Simulation summary

The nearest metal to an H on metal at an O vacancy holding one H (charge -1; with two electrons trapped on metals) in a-In–Ga–Zn–O with cation ratio In:Ga:Zn = 5:1:3 was studied in r2SCAN ΔSCF (remark: not checked against measurements; a learned potential made the glass; without the cell's charged background, about 0.2 eV higher per unit of positive charge; most sites may ionize in a larger cell; most sites are probably less stable than at charge +1), where its Zn 2p XPS binding energy shift from the zinc average of the defect-free film, mean of the 7 sites coordinated to 3 O and 1 H equals -0.02 eV and its Zn 2p XPS binding energy shift from the zinc average of the defect-free film, mean of the 3 sites coordinated to 4 O and 1 H equals -0.37 eV.
A Zn atom (with a share of the trapped electrons; neighbours O at 1.99, 2.03 and 2.10 Å; nearest metal Ga at 2.46 Å; 1.85 Å from the defect) at an O vacancy with one H 2.2 Å away (charge -1; as H on metal; the missing O was bonded to 2 Ga and 1 Zn; the metals nearest to the vacant site are Ga at 1.2 Å, Zn at 1.9 Å, Ga at 2.4 Å, Ga at 2.7 Å and Zn at 3.1 Å) in amorphous gallium-zinc oxide (2:1 Ga:Zn) was studied in LAK ΔSCF on r2SCAN geometries (remark: not checked against measurements; a learned potential made the glass; metals trap two of the electrons; without the cell's charged background, about 0.2 eV higher per unit of positive charge), where its Zn 2p BE shift vs. mean Zn BE of the defect-free film equals 0.01 eV.